Q: What does rev-vdW-DF2 with HSE06 band edges give for a Cr-for-In substitution (CrIn) in zinc-blende InP (atoms exchanged with reservoirs of the pure elements) (remark: not checked against measurements)?
A: The formation energy with Fermi level in mid gap is 1.17 eV and the most stable charge with Fermi level in mid gap is 0.00 e.

Q: What does ωB97M-V/SMD//B3LYP-D4 with no outer waters give for the water-solvated [MoO2(H2PO4)(OH)(H2O)2] complex (distorted octahedral, singlet, ligand bound by 1 phosphoryl O, protonated at phosphoryl O ×2; ligand, in any protonation state: phosphate)?
A: The Wiberg bond order from Mo to the ligand's phosphoryl O is 0.47, the lowest Wiberg bond order from Mo to oxo is 1.76, the highest Wiberg bond order from Mo to oxo is 1.78, the Wiberg bond order from Mo to hydroxide is 0.81 and the Wiberg bond order from Mo to water is 0.19.

Task: estimate the transition-state theory on RPBE//r2SCAN+rVV10 result for the reaction OH* → O* + H* (decomposition of an adsorbed fragment; the group's H moves to a surface N atom that is three or more bonds from its site, and its O atom bonds to a surface Ga atom that is two bonds from its site) at two bonded surface atoms (Ga-OH and N-H) on otherwise clean GaN(10-10) surface (1.32 nm² supercell) (remark: r2SCAN+rVV10 missed its lab check on barriers).
Answer: log10 of the rate constant of crossing the barrier in s⁻¹ (700 °C) 5.5, log10 of the rate constant of crossing the barrier in s⁻¹ (900 °C) 6.6 and log10 of the rate constant of crossing the barrier in s⁻¹ (1100 °C) 7.4

Q: What does RPBE on rescaled r2SCAN geometries give for F trapped at a vacancy of Si in Pd2Si [P-62m] (the lowest of the inequivalent Si sites) (remark: not checked against measurements)?
A: The log10 of the vacancies per host atom needed to trap half of the F (100 °C) is -9.2, the log10 of the vacancies per host atom needed to trap half of the F (400 °C) is -5.4 and the log10 of the vacancies per host atom needed to trap half of the F (800 °C) is -3.7.

Q: What does PBEsol + Kubo-Greenwood give for random substitution of aluminum by titanium in intermetallic Al3Ti [I4/mmm] (D0₂₂-type, defect concentration 8% on the aluminum sublattice, 6.2 per 100 sites overall, no phonons, direction-averaged) (remark: not checked against measurements)?
A: The residual resistivity is 139 μΩ cm and the residual resistivity per defect concentration is 22 μΩ cm per % of sites.

Task: estimate the r2SCAN+rVV10 result for a substrate-free brookite-type TiO2 film ((100) orientation, 6 cation layers) (indices for (a, b, c) = (9.2, 5.4, 5.1) Å, substitutional NH on O sites, 1 per 28 Å² on each side) (remark: not checked against measurements).
Answer: mean bond length in cation layer 1 (counted from the surface, mean of both faces) 1.873 Å, mean bond length in cation layer 2 (counted from the surface, mean of both faces) 1.942 Å and mean bond length in cation layer 3 (counted from the surface, mean of both faces) 1.944 Å

Task: estimate the LC-ωPBE-D3(BJ)/SMD//B3LYP-D4 result for the aqueous cleavage of the Si-H bond of Si(OSiH3)3-H (a cluster model of silicon's native oxide) by water (helped by F⁻) (associative attack at 1 molar etchant, with 3 more water molecules included explicitly) (remark: this method missed its lab check; the change with temperature is unreliable).
Answer: log10 of the Eyring rate per bond in s⁻¹ (80 °C, 1 mol/L of etchant) -3.6

Q: What does ωB97M-V//ωB97X-D3(BJ) give for the entrance-channel complex of the gas-phase MoCl4 + HCOOH → Mo(HCOO)Cl3 + HCl protolysis (triplet spin state) (remark: not checked against measurements)?
A: The enthalpy at 298 K relative to the separated reactants is -69.4 kJ/mol.

Task: estimate the optB88-vdW//rev-vdW-DF2 result for the dissociation of adsorbed MoOBr2 into adsorbed MoOBr and Br on Mo(111) (remark: this method puts whole depositions too far uphill).
Answer: reaction energy (each species adsorbed separately) -0.29 eV

Task: estimate the r2SCAN+rVV10 result for a 2-atom Ir cluster on β-Si3N4(10-10) with 4.5 NH2 and 4.5 NH per nm² (lowest form found, unreacted with the surface) (remark: this method missed its lab check; a lower flat form between the capping groups may have been missed; rests on an intact structure that is metastable against reacting with the surface).
Answer: energy per atom relative to the bulk metal 4.11 eV and binding energy per atom against free atoms (positive if bound) 3.47 eV

Q: What does r2SCAN+rVV10 give for wurtzite-structure GaN with 33.3% of its cation sites occupied by La ((0001) growth plane, 0% biaxial strain, disorder represented by a single quasi-random Ga32La16N48 supercell) (remark: this method missed its lab check)?
A: The optical permittivity perpendicular to c is 6.88 and the optical permittivity along c is 6.86.

Q: What does r2SCAN-D4//ωB97X-D3(BJ) give for the gas-phase dissociative ionization e⁻ + Sc(MeCp)2 → Sc(MeCp)⁺ + MeCp + 2 e⁻ (remark: not checked against measurements)?
A: The thermochemical threshold energy at 0 K is 9.65 eV.

Q: What does r2SCAN-D4//PBE0-D3(BJ) give for the gas-phase reaction Hf(OMe)4 + H2O → Hf(OH)(OMe)3 + MeOH (remark: not checked against measurements; the saddle lies below the separated products; the reactants first form a complex; the barrier from the reactants' complex may be much higher)?
A: The activation enthalpy at 298 K (one step, from separated reactants) is -18.3 kJ/mol.

Task: estimate the r2SCAN meta-GGA result for a Ga atom (bonded to 4 O at 1.84 to 1.92 Å) in amorphous InGaZnO4 (undefected host, quenched structure no. 8) (remark: such values missed their lab check; a learned potential made the glass).
Answer: quadrupole coupling C_Q of ⁷¹Ga 20.4 MHz and field-gradient asymmetry η 0.84

Task: estimate the transition-state theory with Eckart tunneling on ωB97M-V//ωB97X-D3(BJ) result for the gas-phase ligand exchange Mo(CH2CHCH2)Cp(CO)2 + AlCl3 → Mo(CH2CHCH2)Cl(CO)2 + AlCpCl2 (remark: not checked against measurements; in ωB97M-V at 300 °C it's limited by the products' separation, so only an upper bound).
Answer: log10 of the reaction probability per collision (100 °C, high-pressure limit) -21.9, log10 of the reaction probability per collision (200 °C, high-pressure limit) -16.9, log10 of the reaction probability per collision (300 °C, high-pressure limit) -13.6 and log10 of the reaction probability per collision (400 °C, high-pressure limit) -11.3

Q: What does DD-PBE0 give for an interstitial H2 molecule in amorphous In-Ga-Zn oxide (In:Ga:Zn = 2:1:2) (mean over sites beside voids, Fermi level at the conduction band minimum, against H2 gas) (remark: a learned potential made the glass; not checked against measurements)?
A: The formation energy (charge 0, where H2 stays whole) is 0.25 eV.

Task: estimate the rev-vdW-DF2 result for adsorbed SiF4 on the Si-terminated (011) facet of IrSi (axes chosen so that b < a < c).
Answer: longest F-Si bond length within the adsorbate 1.58 Å

Task: estimate the PBEsol (partly with r2SCAN force constants) + T-matrix and Boltzmann transport result for a H-for-O substitution (HO) in monoclinic HfO2 [P21/c] (O site with CN = 3, q = +1, defect conc. 1E20/cm3, excl. free-carrier scattering, direction-averaged) (remark: the same calculation in r2SCAN missed its lab check on dopants that give free carriers; the defect's scattering is probably a little low; the host's anharmonic force constants fit less well than usual).
Answer: lattice thermal conductivity at 300 K (free paths limited by boundaries to 20 nm) 5.05 W/(m K), lattice thermal conductivity at 300 K (free paths limited by boundaries to 100 nm) 7.84 W/(m K) and lattice thermal conductivity at 300 K (free paths limited by boundaries to 1000 nm) 10.9 W/(m K)

Task: estimate the a collision-limit estimate on PBE0-D3(BJ) result for the gas-phase reaction PbBr → Pb + Br (remark: not checked against measurements; spin-orbit coupling is treated only roughly).
Answer: log10 of an upper bound on the high-pressure rate constant in s⁻¹ (200 °C) -15.6, log10 of an upper bound on the high-pressure rate constant in s⁻¹ (300 °C) -10.5 and log10 of an upper bound on the high-pressure rate constant in s⁻¹ (400 °C) -6.9

Q: What does r2SCAN+rVV10 give for polar orthorhombic (Pca21) ZrO2 with Sc on 6.25% of the cation sites, compensating vacancies on 1.56% of the O sites and uncompensated vacancies on 1.56% of the O sites (stress-free, one quasi-random Zr30Sc2O62 cell, uniform polarization reversal through the tetragonal structure)?
A: The mean travel of the anions relative to the cations is 0.551 Å and the effective charge of an anion over its travel is -1.97 e.

Task: estimate the r2SCAN meta-GGA result for polar orthorhombic (Pca21) ZrO2 with Ga on 3.12% of the cation sites and Nb on 3.12% of the cation sites (stress-free, one quasi-random Zr30GaNbO64 cell, single domain, axis 1 the long one and 3 along the polarization as counted from fluorite) (remark: not checked against measurements).
Answer: piezoelectric constant e33 -1.66 C/m², piezoelectric constant e31 -2.50 C/m², piezoelectric constant e32 -2.14 C/m², piezoelectric constant e15 -0.39 C/m² and piezoelectric constant e24 0.81 C/m²

Task: estimate the RPBE//rev-vdW-DF2 result for the reaction Ti(N(CH3)2)2* + H* → Ti(N(CH3)2)* + HN(CH3)2* on Si-terminated C49-TiSi2(021) (axes a < c < b) (remark: the saddle is only one stage's, and another may be higher; DFT didn't follow the whole path).
Answer: activation barrier from the separately adsorbed reactants 1.35 eV

Task: estimate the r2SCAN+rVV10//rev-vdW-DF2 result for NbF2 on Si-terminated NbSi2(10-12) (remark: the same calculation in rev-vdW-DF2 missed its lab check; the surface itself rearranges).
Answer: formation energy (against Nb(s), HF(g) and H2(g)) -3.18 eV

Q: What does r2SCAN with semicore states give for an In atom (bonded to 5 O at 2.09 to 2.16 Å) in non-crystalline In–Ga–Zn oxide with [In]:[Ga]:[Zn] = 4:1:1 (undefected host, quenched structure no. 1) (remark: such values missed their lab check, which had only other elements; a learned potential made the glass)?
A: The quadrupole coupling C_Q of ¹¹⁵In is 190 MHz.